Compound, Case, Method, Remark, Share of the conduction band edge on Ta [%], Spin splitting of the conduction band edge (minority minus majority) [eV]
β-Ga2O3:Ta (C2/m) with [Ta] = 1.6×10²¹ cm⁻³ (4.17% of the Ga sites), "periodic neutral impurity centers, 6 O in the first coordination shell, pristine r2SCAN lattice vectors, non-SOC calculation", r2SCAN, not checked against measurements, 4.9, 0.055
"InGaZnO4:Ta (R3m, 25% substitution on the Ga site, [Ta] = 3.1×10²¹ cm⁻³)", "crystalline, Ga and Zn in distinct layers, ordered neutral dopants, lattice constants fixed at pristine r2SCAN values, SOC neglected", TASK on r2SCAN geometries, not checked against measurements, 2.2, 0.077
2H polytype of MoSe2 (P63/mmc) with tantalum replacing 12.5% of the molybdenum (2.0×10²¹ dopant atoms per cm³), "layered bulk crystal, periodic neutral dopants, pristine r2SCAN+rVV10 cell, no SOC", LAK on r2SCAN+rVV10 geometries, not checked against measurements, 1.6, 0.023
"Ta-substituted beta-Ga2O3 (C2/m, Ga-site fraction 2.5%, dopant concentration 9.5×10²⁰ cm⁻³)", "periodic neutral impurity centers, 6 O in the first coordination shell, pristine r2SCAN lattice vectors, non-SOC calculation", r2SCAN, not checked against measurements, 3.4, 0.036